Computed values

short-circuited TaN(111)/HfO₂(001)/TaN(111) capacitor with a polar Pca2_1 film and Ta-terminated electrodes, 8 cation planes thick, rock-salt TaN strained to fit the film, abrupt single-domain model, polarization counted from cubic fluorite, at the interface that the polarization points away from by r2SCAN+rVV10 (remark: not checked against measurements; an electrode reconstructed) => 2D density of O(film)···Ta(electrode) close contacts 22.9 per nm², length of the shortest contact between oxygen in the film and tantalum in the electrode 2.11 Å, average length of interfacial contacts between O atoms of the film and Ta atoms of the electrode 2.20 Å, 2D density of Hf(film)···N(electrode) close contacts 2.5 per nm², length of the shortest contact between hafnium in the film and nitrogen in the electrode 2.11 Å, average length of interfacial contacts between Hf atoms of the film and N atoms of the electrode 2.28 Å
short-circuited Ta(110)/Hf₀.₅Zr₀.₅O₂(001)/Ta(110) capacitor with a polar Pca2_1 film, 8 cation planes thick, ordered alloy, bcc Ta strained to fit the film, abrupt single-domain model, polarization counted from cubic fluorite, at the interface that the polarization points toward by r2SCAN+rVV10 (remark: not checked against measurements) => 2D density of O(film)···Ta(electrode) close contacts 8.8 per nm², length of the shortest contact between oxygen in the film and tantalum in the electrode 2.01 Å, average length of interfacial contacts between O atoms of the film and Ta atoms of the electrode 2.08 Å, 2D density of Zr(film)···Ta(electrode) close contacts 17.7 per nm², length of the shortest contact between zirconium in the film and tantalum in the electrode 2.92 Å, average length of interfacial contacts between Zr atoms of the film and Ta atoms of the electrode 3.42 Å
short-circuited TaN(111)/Hf₀.₅Zr₀.₅O₂(001)/TaN(111) capacitor with a polar Pca2_1 film and N-terminated electrodes, 8 cation planes thick, ordered alloy, rock-salt TaN strained to fit the film, abrupt single-domain model, polarization counted from cubic fluorite, polarity named as it started, at the interface that the polarization points away from by r2SCAN+rVV10 (remark: not checked against measurements; the film didn't stay uniform, so its phase and any polarization are only the starting ones; an electrode reconstructed; the film reconstructed here) => 2D density of O(film)···Ta(electrode) close contacts 7.6 per nm², length of the shortest contact between oxygen in the film and tantalum in the electrode 1.92 Å, average length of interfacial contacts between O atoms of the film and Ta atoms of the electrode 1.97 Å, 2D density of Hf(film)···Ta(electrode) close contacts 5.0 per nm², length of the shortest contact between hafnium in the film and tantalum in the electrode 3.12 Å, average length of interfacial contacts between Hf atoms of the film and Ta atoms of the electrode 3.66 Å